[r²SCAN+rVV10] SbOBr (space group C2/m): shortest Sb–O distance = 2.00 Å, shortest Sb–Br distance = 2.61 Å
[r2SCAN] CoNiPt2 (space group Pmmm): shortest Co–Pt distance = 2.64 Å, shortest Ni–Pt distance = 2.64 Å
[r²SCAN+U] Ca3EuMn2O8 (space group P4mm): shortest Mn–O distance = 1.88 Å, shortest Ca–O distance = 2.23 Å, shortest Eu–O distance = 2.26 Å
[r2SCAN] CaPt2InSn (space group P21/m): shortest Pt–Sn distance = 2.58 Å, shortest Pt–In distance = 2.71 Å, shortest Ca–Pt distance = 3.01 Å
[r2SCAN] LaCeTh2N4 (space group P2/m): shortest Th–N distance = 2.52 Å, shortest Ce–N distance = 2.65 Å, shortest La–N distance = 2.68 Å
[r²SCAN+rVV10] Au3SnBi3 (space group R-3): shortest Au–Bi distance = 2.81 Å, shortest Au–Sn distance = 2.85 Å
[r2SCAN] HgZnO2 (space group Pna21): shortest Zn–O distance = 1.93 Å, shortest Hg–O distance = 2.01 Å
[r2SCAN] YAgMo2O8 (space group C2/m): shortest Mo–O distance = 1.76 Å, shortest Y–O distance = 2.27 Å, shortest Ag–O distance = 2.32 Å
[r2SCAN] YPt2Cu3 (space group Imm2): smallest copper–copper separation d_min = 2.41 Å, shortest Pt–Cu distance = 2.55 Å, shortest Y–Pt distance = 2.93 Å
[r2SCAN] Pd5AuSe8 (space group F-43m): shortest Pd–Se distance = 2.49 Å, shortest Au–Se distance = 2.54 Å
[r2SCAN] MoRu5Si4 (space group P4/mmm): shortest Ru–Si distance = 2.45 Å, shortest Mo–Ru distance = 2.77 Å
[r2SCAN] MnRhSn4 (space group I422): shortest Mn–Rh distance = 2.75 Å, shortest Mn–Sn distance = 2.85 Å